DFT results

formula & symmetry & case & method & remark & result \\
\hline
NbOsP & F-43m & - & DFT (PBEsol) & - & bulk modulus K 231 GPa \\
Zr3Co & Cmcm & [010]–[001] shear strain: +2.25% & DFT (r2SCAN) & - & mean distance to the closest neighbouring atom 2.578 Å; shortest center-to-vertex distance in the Co coordination polyhedron 2.562 Å; first-shell Co bond distance (max.) 2.617 Å \\
In2Ga2Te5Se & Cm & - & PBEsol+D3(BJ) & - & electron effective mass 0.09 mₑ \\
MnFeAl2 & Fm-3m & - & PET-OMat-S (machine-learned potential) & - & Voigt–Reuss–Hill shear modulus 47.15 GPa; VRH Young's modulus 128.2 GPa; elastic modulus C11 163.2 GPa; elastic modulus C12 146.8 GPa; elastic modulus C44 120.8 GPa; νH 0.360 \\
Zr5Ga & Cmmm & - & PET-OMat-S (machine-learned potential) & - & Voigt–Reuss–Hill shear modulus 28.50 GPa; VRH Young's modulus 76.87 GPa; νH 0.349; longitudinal acoustic velocity (polycrystalline average) 4.265 km s⁻¹; vt (polycrystal) 2.056 km s⁻¹; ΘD (elastic) 247.1 K \\
Cd3Zn3S4Se2 & P3m1 & - & DFT (r2SCAN) & - & average volume per atom 23.5 Å^3/atom \\
Hf2ZrSnSe8 & P3m1 & - & optB88-vdW & - & electron effective mass 0.49 mₑ \\
Ge7C3 & Imm2 & - & PET-OMat-S (machine-learned potential) & - & average volume per atom 16.3 Å^3/atom \\
ordered CdSe0.5Te0.5 & P-4m2 & -1.5% axial strain in the [001] direction & PBE0 & - & calculated minimum direct band gap 1.783 eV \\
Hf2ZrGa3 & Cmmm & - & DFT (r2SCAN) & - & lattice parameter along the a axis 4.246 Å; lattice parameter b 12.77 Å; c 4.040 Å; mass density 9.966 g cm⁻³; mean distance to the closest neighbouring atom 2.919 Å; shortest center-to-vertex distance in the Zr coordination polyhedron 2.930 Å \\
CsSrInCl6 & P312 & - & PBEsol+D3(BJ) & - & average electronic part of the relative permittivity 2.505; long-wavelength index of refraction (isotropic average) 1.583; refractive index difference ne − no -0.066 \\
Nb3Cr & P4/mmm & - & DFT (PBEsol) & - & bulk modulus K 197 GPa \\
RhSi2 & Fm-3m & - & DFT (PBEsol) & - & elastic modulus C44 31.43 GPa; νH 0.444; longitudinal acoustic velocity (polycrystalline average) 5.820 km s⁻¹; vt (polycrystal) 1.848 km s⁻¹; ΘD (elastic) 254.5 K \\
L21 ScCu2Ga & - & - & AM05 & - & calculated bandgap 0.00 eV \\
Rb4AuICl2 & P2/m & - & rev-vdW-DF2 & - & E_form -1.56 eV atom⁻¹ \\
Rh3P3I5Cl & P31m & - & rVV10 & without LO-TO splitting & highest-frequency Γ mode without LO–TO splitting 404 cm^-1 \\